DFT results

formula  symmetry  theory  hole mass in the lightest direction [mₑ]  hole mass in the heaviest direction [mₑ]  holes' distance to the next band at their edge [eV]  electrons' least distance to the next band, among the states near their edge [eV]  holes' least distance to the next band, among the states near their edge [eV]
KTlO$_{2}$  R$\bar{3}$m  a calculation of effective masses (r2SCAN on HSE06's structure, without spin-orbit coupling)  1.52  5.90  0.00  4.39  0.00